Computed values

Formula  Symmetry  Method  Result
BaCu2ZrS4  No. 7  r2SCAN  density 4.77 g/cm³; cohesive energy 4.73 eV/atom
ScCuPb  No. 62  r2SCAN  density 8.74 g/cm³; cohesive energy 3.91 eV/atom; states at Fermi level 0.29 per eV per atom
AcAuSn  No. 186  r2SCAN+rVV10  density 10.53 g/cm³; cohesive energy 4.64 eV/atom; states at Fermi level 0.211 per eV per atom
Sr3O2Cl2  No. 166  r2SCAN+rVV10  density 3.93 g/cm³; energy above competing phases 186 meV/atom; cohesive energy 4.86 eV/atom
Ca8Ge  No. 225  r2SCAN  density 1.75 g/cm³; cohesive energy 2.43 eV/atom
Ni3Be2Ga  No. 123  r2SCAN  density 7.48 g/cm³; energy above competing phases 32 meV/atom; cohesive energy 4.48 eV/atom; states at Fermi level 0.40 per eV per atom
Ni3CdN  No. 221  r2SCAN  density 9.03 g/cm³; energy above competing phases -94 meV/atom; cohesive energy 4.06 eV/atom; states at Fermi level 0.50 per eV per atom
Rb3AuC4  No. 139  r2SCAN  density 3.44 g/cm³; energy above competing phases 304 meV/atom; cohesive energy 4.33 eV/atom